PBEsol predicts that a Mn_Pt center in L12 Pt₃Al (1/24 substitution) has a substitution energy of -0.05 eV. PBEsol gives tetragonal Sc₁₂ZrAl₃ in P4/mmm a density of states N(E) averaged over approximately EF ± 0.4 eV of 1.277 states/eV per atom. LDA predicts that Ge substituting for In (site 4 of 8) in In4TeSe2S in Pm (1 in 16) (remark: doubtful: it includes the strain energy of another functional's geometry) has a substitution energy of 1.44 eV. SCAN predicts that a nanosheet of beta-cuprous iodide in P3̄m1 (layer count 2) has an ionization energy of 4.95 eV. Experiment gives CuI (F-43m) an ionisation energy of 5.2 eV. HISS gives a film, in (100) orientation, of Mg₂Ru₂Sn (~10 Å thick, indexed on the ordered crystal's axes, outermost Mg replaced by Cd) (remark: doubtful: the cells may be in different spin or electronic states, so their differences needn't come from the stated change) a density of states N(E) averaged over approximately EF ± 0.2 eV of 0.261 states/eV per atom. PBEsol predicts that tolovkite (IrSbS) in P213 has a ΔHf of -0.56 eV/atom. PET-OMat-S (machine-learned potential) predicts that YTi2Al4 in I4/mmm has an elastic stiffness c44 of 54.37 GPa, a VRH Poisson's ratio of 0.268, a longitudinal sound speed in the polycrystalline material of 6.155 km s⁻¹, a S-wave velocity of the polycrystalline material of 3.466 km s⁻¹ and a θD from elastic constants of 435.0 K. PBEsol predicts that a Ge_Sn center in rhombohedral ZnIn₂SnO₆ in R3 (1/7 substitution) has a substitution energy of 0.00 eV.